At the LDA on r²SCAN+rVV10 geometries level, a freestanding (001)-oriented tetragonal Hf0.5Zr0.5O2 (P42/nmc) thin film with a thickness of 6 cation layers (3.6 × 3.6 × 5.2 Å cell setting, Hf/Zr ordered in alternate layers, 1 O removed per 26 Å² of each surface and 2 Cl added per atom removed) (remark: not checked against measurements; it may have no barrier to the lower form; only metastable) shows a surface energy γ (mean of both faces, relative to the crystal and free HCl and H2O at 0 K) of 1.13 J/m² and an energy with respect to the bulk monoclinic (P21/c) phase and isolated HCl and H2O molecules at 0 K of 386.4 meV per cation.